{"formula": "Ca15AgIn31GeO64", "sg": "R3m, #160", "xc": "DFT-r2SCAN", "energy of formation [eV per atom]": -2.19}
{"formula": "Ba4Cu2OSe2F4", "sg": "P-4m2, #115", "xc": "DFT-r2SCAN", "energy of formation [eV per atom]": -2.73}